Q: What does RPBE on r2SCAN geometries give for Mg on Ni's site in amorphous Ni50Zr50 (mean over sites) (remark: not checked against measurements; a learned potential made the glass; only 2 sites gave a value)?
A: The substitution energy with bulk Mg and bulk Ni as reference states is 1.89 eV.

Q: What does r2SCAN ΔSCF on r2SCAN+rVV10 geometries give for an N atom (in C6H18N3O3Zr; bonded to 2 C and Zr; one of 3 alike) of the adsorbed product of the step O-Zr(NMe2)3* + O3 → O-Zr(NMe2)2(NMeCH2-OOOH)* (earlier: Zr(NMe2)4 binds at O-H and loses NMe2 as HNMe2) on α-cristobalite SiO2(101) with 4.9 single silanols per nm² (coverage 0.61 per nm²) (remark: its lab check passed, but had no case like this; the product may have lower forms)?
A: The EB(N 1s) (adsorbate-free surface E_vac = 0, calibrated to one experimental line) is 403.34 eV.

Q: What does harmonic transition-state theory on RPBE//rev-vdW-DF2 give for the reaction SiH3N(CH3)2* → SiH2N(CH3)2* + H* on Co/Si-terminated CoSi(100) precovered with 3.4 N(CH3)2 per nm² (1.17 nm² cell) (remark: the layer rearranges into a higher form than its reference, and a lower one may exist; may be too fast, as any rise to the separated fragments isn't counted)?
A: The common logarithm of the reaction probability per surface collision from the gas phase at 300 °C, layer blocking not included is -13.9.

Task: estimate the r2SCAN+rVV10 result for a ferroelectric o-phase (Pca21) Hf0.5Zr0.5O2 (001) layer between two grounded Mo (110) contacts (8 cation planes, ordered alloy film, bcc Mo strained in-plane to the film, monodomain with abrupt interfaces, P from cubic fluorite, up-polarized (bottom to top), one interstitial H between planes 6 and 7 of cations from the bottom, density one per 79 Å², neutral cell, planes numbered from the interface P points away from) (remark: not checked against measurements).
Answer: out-of-plane polar offset Δz(cation–anion) at cation plane 2 0.25 Å, out-of-plane polar offset Δz(cation–anion) at cation plane 3 0.27 Å, out-of-plane polar offset Δz(cation–anion) at cation plane 4 0.27 Å, out-of-plane polar offset Δz(cation–anion) at cation plane 5 0.27 Å, out-of-plane polar offset Δz(cation–anion) at cation plane 6 0.30 Å and out-of-plane polar offset Δz(cation–anion) at cation plane 7 0.35 Å

Task: estimate the HISS result for interstitial O near the a-HfO2/a-In2O3 interface (depth 6.8 Å in a-In2O3 from interface 1, q = +2: 1 In and 2 O neighbours, q = -2: 4 In neighbours, EF = E_VBM(a-In2O3), referenced to gas-phase O2) (remark: one site in one model; the defect moves or rebonds away from this site; not checked against measurements).
Answer: defect formation energy in charge state +1 -0.89 eV and defect formation energy in charge state 0 0.68 eV

Q: What does HSE06 give for interstitial H near the interface of SiO2 on relaxed Si0.25Ge0.75(001) (8.7 Å into the Si0.25Ge0.75 from interface 1, bonded to 1 Ge + 1 Si at charge +1, bonded to 1 Si at charge -1) (remark: one site in one model; shallow levels aren't counted; its depth differs with its charge)?
A: The most stable defect charge state with the Fermi energy at the valence-band maximum of Si0.25Ge0.75 is 1 e and the thermodynamically stable charge state at EF = E_CBM in Si0.25Ge0.75 is -1 e.

Task: estimate the r2SCAN result for the recoil ejection of AlF from the surface of F-modified Al(100) (0.8 F nm⁻² added to the bare surface) (kick along the outward normal to the group AlF as a whole with ligands that it shared with its neighbours, which has 8 Al-Al and 1 F-Al bonds to the surface and whose Al lies 1.16 Å below the highest atom, 1.27 nm² cell at 0 K) (remark: this method missed its lab check on differences between elements' cohesive energies).
Answer: single-point removal energy of neutral AlF with no geometry optimization 2.81 eV

Task: estimate the PBEsol on HSE06 geometries result for the Al-Ca pair (Al_Ga–Ca_Ga) in β-gallia in No. 12 (charge +1, spin 1, on the Ga site with 6 O at a mean 2.00 Å and the Ga site with 6 O at a mean 2.00 Å, about C1 symmetry, nucleus: Ga with 4 O at 1.80 to 1.90 Å, 1.9 Å from the atom with the most spin) (remark: the isotropic part lacks core polarization).
Answer: ⁶⁹Ga isotropic hyperfine coupling -29.6 MHz and Ga-69 dipolar hyperfine constant A_dip (A∥ = A_iso + 2A_dip) 0.82 MHz

Q: What does HSE06 give for In on Hf's site near the interface of amorphous HfO2 on amorphous InGaZnO4 (0.4 Å into the amorphous HfO2 from interface 1, at a site bonded to 6 O) (remark: one site in one model; shallow levels aren't counted; includes a wider rearrangement of the stack)?
A: The equilibrium charge state for EF = E_VBM of a-InGaZnO4 is 1 e and the defect charge state with the Fermi level at the conduction band edge of amorphous InGaZnO4 is -1 e.

Q: What does RPBE//rev-vdW-DF2 give for cyclo[C(CHCH3)CHCHCHCH] adsorbed on Ru/Si-terminated CsCl-type RuSi(110) precovered with 12.3 Si per nm² (slab cell with a surface area of 0.97 nm²) (remark: the same calculation in rev-vdW-DF2 missed its lab check on clean surfaces)?
A: The adsorption energy ΔE_ads (exothermic negative) is -0.13 eV.

Q: What does r2SCAN on HSE06 geometries give for N on O's site next to Sn on Hf's site in monoclinic HfO2 in P21/c (charge +2, spin 1/2, on the O site with 3 Hf at a mean 2.08 Å, about C1 symmetry, nucleus: Hf with 6 O at 2.05 to 2.23 Å and 1 N at 2.24 Å, 2.24 Å from the atom with the most spin) (remark: the isotropic part lacks core polarization)?
A: The ¹⁷⁷Hf isotropic hyperfine parameter a_iso is -17.9 MHz and the ¹⁷⁷Hf anisotropic hyperfine parameter b (A∥ = a + 2b) is -0.89 MHz.

Q: What does DD-r2SCAN + one-dimensional multiphonon theory with HSE06 coupling give for Ta replacing Hf in hafnium zirconate (HfZrO4) in No. 7 (total magnetic moment 0 μB for q = -3 and 1 μB for q = -4) (remark: from an extrapolated curve; the repulsion is overstated; such values missed their lab check badly, and real capture can be far faster)?
A: The σn (direct multiphonon, 300 K, q = -3) is 3.1e-20 cm².

Q: What does r2SCAN+rVV10 give for a Si atom (in Cl5Si2; bonded to 3 Cl and Si) of the adsorbed product of the step O-H* + Si2Cl6 → O-Si(SiCl3)Cl2* + HCl (SiCl3 = trichlorosilyl) on (OH + H)/AlN(10-10) (one Al-OH bond per top Al, one N-H bond per top N) (coverage = 1.08/nm2) (remark: the surface is metastable, as it has a lower form; the product may have lower forms)?
A: The minimum Si–Cl bond length is 2.04 Å, the longest Si–Cl bond length is 2.05 Å, the bond length d(Si-Si) is 2.35 Å and the height h above the top non-H atom of the adsorbate-free slab is 2.7 Å.

Q: What does binary-encounter-Bethe (BEB) theory on Hartree-Fock orbitals with an ωB97M-V threshold give for gaseous GeH2(OMe)2 (name: dimethoxygermane) (remark: this method missed its lab check)?
A: The σ_max (total electron-impact ionization) is 12.4 Å².

Q: What does r2SCAN give for Ru replacing Ti in titanium disilicide (TiSi2) in No. 63 (rich limits from the elemental reference phases or the onset of spontaneous vacancy formation, neglecting secondary compound phases) (remark: not checked against measurements)?
A: The heat of solution of bulk ruthenium at the Ti-rich limit is 1.76 eV and the heat of solution of bulk ruthenium at the Si-rich limit is 0.35 eV.

Task: estimate the HISS result for the molecular N2 interstitial defect in amorphous InZnO (In/Zn = 1/3) (at a site beside a void where it rests at charge 0 as an N2 molecule, with N bonded to In at 2.47 Å, and N bonded to Zn at 2.18 Å, Fermi level at the conduction band minimum, against N2 gas) (remark: a learned potential made the glass; not checked against measurements; without dispersion; one site in one model; includes a lasting rearrangement of the glass).
Answer: formation energy in charge state 0 1.82 eV

Task: estimate the binary-encounter-Bethe (BEB) theory on Hartree-Fock orbitals with an ωB97M-V threshold result for gaseous AsHF (name: fluorohydridoarsenic) (remark: this method missed its lab check).
Answer: σ_max (total electron-impact ionization) 4.83 Å²

Q: What does PBEsol on HSE06 geometries give for the Mn-F pair (Mn_Ga–F_i) in gallium mononitride (GaN) (charge +2, spin 1/2, about Cs symmetry, nucleus: Ga with 4 N at 1.92 to 2.01 Å, 3.04 Å from the atom with the most spin, mean of 2 alike) (remark: may be spin-contaminated; the isotropic part lacks core polarization)?
A: The ⁶⁹Ga isotropic hyperfine coupling is 34.0 MHz and the Ga-69 dipolar hyperfine constant A_dip (A∥ = A_iso + 2A_dip) is 3.22 MHz.

Task: estimate the r2SCAN result for an O atom (neighbours Ga at 1.85 Å (which has 4 O), Ga at 1.88 Å (4 O), Ga at 1.89 Å (5 O); 3.83 Å from the defect) at an O vacancy (charge +2; the missing O was bonded to 1 In and 2 Ga; nearest metals Ga at 2.1 Å, In at 2.1 Å, Ga at 2.6 Å, Ga at 3.0 Å and In at 3.5 Å) in amorphous In-Ga-Zn oxide (In:Ga:Zn = 1:4:1) (remark: such values missed their lab check; a learned potential made the glass).
Answer: C_Q(¹⁷O) 6.20 MHz and quadrupolar asymmetry parameter ηQ 0.08

Q: What does r2SCAN give for an In atom (bonded to 5 O; 3.78 Å from the defect) at an O vacancy holding one H (charge -1; as H on metal; the missing O was bonded to 4 In; nearest metals In at 1.7 Å, In at 2.4 Å, In at 2.4 Å, In at 2.8 Å and Zn at 3.4 Å) in amorphous In-Zn oxide (In:Zn = 5:1) (remark: such values missed their lab check, which had only other elements; a learned potential made the glass; metals trap two of the electrons, and in HSE06 such forms are almost never as stable as charge +1)?
A: The quadrupole coupling constant C_Q of ¹¹⁵In is -328 MHz and the quadrupolar asymmetry parameter ηQ is 0.39.

Q: What does ωB97X-D3(BJ) give for the gas-phase oxidative addition Rh(acac)(cod) + CH4 → RhH(acac)(CH3)(cod) (acac: acetylacetonate, cod: 1,5-cyclooctadiene)?
A: The first reactant's Hirshfeld charge on rhodium is 0.34 e, the C–H interatomic distance for the bond undergoing reaction in the second reactant is 1.10 Å, the Mayer bond order (MBO) of the reactive C–H bond in the second reactant is 1.00 and the Hirshfeld (stockholder) charge of carbon in the second reactant is -0.17 e.

Task: estimate the r2SCAN+rVV10 result for the band of the Si-O stretch of OH bonded to Si (mixed with the bend of OH bonded to Si; motion of the slab's own bonds; the higher in wavenumber of 2 such; 3 modes per cell) at the reacting site before the step O-H* + HfCl4 → O-HfCl3* + HCl on Si0.5Ge0.5(100) with every dimer's Si capped by OH and its Ge by H, the OH groups on alternate sides of the row (1.2 nm² per periodic cell) (remark: one random arrangement of the alloy).
Answer: average interatomic distance in the bonds that stretch 1.660 Å, k∥ (Cartesian, interatomic, along the bond) 24.3 eV/Å² and share of the assigned vibration in the band 44 %

Q: What does RPBE on rescaled PBEsol geometries give for atomic nitrogen adsorbed on the (110) surface of ruthenium monoaluminide (RuAl) in No. 221 (unreconstructed vicinal (5 4 -1) surface, steps along [1-11], terrace width 10.9 Å, one N per 10.3 Å of step length, N at a mid-terrace site coordinated to 2 terrace Ru) (remark: not checked against measurements)?
A: The E − E(most stable terrace site) is 0.03 eV.

Task: estimate the r2SCAN result for an O atom (bonded to 2 In and 1 Ga; to 3 In and 1 Ga without the defect; 2.62 Å from the defect) at two interstitial H from a split H2 (charge 0; as one H on metal and a hydroxyl; the metals nearest to either H are In at 1.8 Å, In at 2.6 Å, In at 2.6 Å, In at 2.6 Å and In at 2.7 Å) in amorphous In-Ga-Zn oxide (In:Ga:Zn = 4:1:1) (remark: not checked against measurements; a learned potential made the glass; with the core hole its sign may differ).
Answer: initial-state ΔBE(O 1s) vs. the O mean in the defect-free film -0.38 eV and initial-state O 1s core-level binding energy shift relative to the same atom in the defect-free structure 0.09 eV

Q: What does r2SCAN+rVV10//rev-vdW-DF2 give for the reaction SiH3Cl* → SiH2Cl* + H* on Si-terminated PtSi(011) (axes b < a < c) precovered with 4.4 PF3 per nm² (slab cell with a surface area of 1.58 nm²) (remark: the same calculation in rev-vdW-DF2 missed its lab check on clean surfaces' barriers; the layer rearranges into a lower form than its reference; the layer has a lower arrangement that the search missed; counts from the reactant's rearranged layer; the search may have missed a lower arrangement of the layer; the top lies below the separated reactants or products)?
A: The forward activation barrier from the adsorbed reactant is -0.01 eV.

Task: estimate the r2SCAN+rVV10 result for the ligand transfer F* + Ga(NMe2)3 → NMe2* + GaF(NMe2)2, which hands NMe2 to a top Zr atom (originally bonded to 6 F) on β-ZrF4(-111) (1.80 nm² cell) (remark: not checked against measurements).
Answer: adsorption energy before reaction (negative if bound) -1.64 eV, E_rxn, isolated reactants to isolated products 0.07 eV, reaction energy before product desorption, relative to the separated reactants -1.07 eV and desorption energy of the volatile product 1.14 eV

Task: estimate the r2SCAN ΔSCF on r2SCAN+rVV10 geometries result for a C atom (in C9H15Pt; bonded to 3 H and Pt; 5.7 Å above the adsorbate-free surface's top heavy atom) of the adsorbed product of the step Pt(MeCp)Me3 → C9H15Pt* + H* (Pt(MeCp)Me3 dissociates at a C-H bond of the ring's methyl) on Pt(111) (clean surface) (coverage = 0.94/nm2) (remark: not checked against measurements; the program warned about the relaxation's electronic state; the product may have lower forms).
Answer: initial-state part of the C 1s shift (relative to C bonded to 3 H and Pt in gaseous Pt(MeCp)Me3, after adding the adsorbate-free surface's work function) 2.19 eV

Task: estimate the rev-vdW-DF2//r2SCAN+rVV10 result for B2H6 on bare beta-Si3N4(0001) (adsorbed as the whole molecule, 0.67 per square nanometre) (remark: not checked against measurements; the surface is metastable, as it has a lower form; at best metastable, as a reacted form is lower in r2SCAN+rVV10).
Answer: adsorbate binding energy Eb (more negative = stronger binding) -0.75 eV

Q: What does ωB97M-V//ωB97X-D3(BJ) give for gaseous TeMe(OSiMe3) (name: methyl(trimethylsiloxo)tellurium)?
A: The Te 5p component of the MO emptied upon vertical ionization is 88 %, the O 2p component of the MO emptied upon vertical ionization is 8 % and the rms radius of the hole orbital for vertical ionization is 1.7 Å.

Q: What does HISS give for substitutional In on an Hf site near the amorphous HfO2/amorphous In3GaZn2O8 interface (depth 1.2 Å in a-HfO2 from interface 2, CN(O) = 6, EF at the a-In3GaZn2O8 VBM, chemical potentials from tetragonal In and hcp Hf) (remark: one site in one model; a hybrid's energy for a metal is a doubtful reference; not checked against measurements)?
A: The defect formation energy in charge state +1 is 6.14 eV, the defect formation energy in charge state 0 is 8.22 eV and the defect formation energy in charge state -1 is 9.68 eV.

Task: estimate the rev-vdW-DF2 result for the surface reaction CH3OH_ads → CH2OH_ads + H_ads on Ir(111) with 3.9 × 10¹⁴ cm⁻² of preadsorbed CO (slab cell with a surface area of 1.03 nm²) (remark: this method missed its lab check on clean surfaces' barriers; any barrier to entering the layer is left out).
Answer: saddle-point energy with respect to the gaseous reactant 0.28 eV

Task: estimate the one-shot HSE06 on r2SCAN+rVV10 orbitals and geometries result for a free-standing rutile (P42/mnm) SnO2(110) slab with 4 cation layers ((2×1) cell, peroxide-type oxygen coverage of 2 added O per 43 Å² on each side) (remark: this method missed its lab check; the k-mesh can miss a band edge).
Answer: depth of the bulk valence band maximum below the average of the two surface vacuum levels 9.41 eV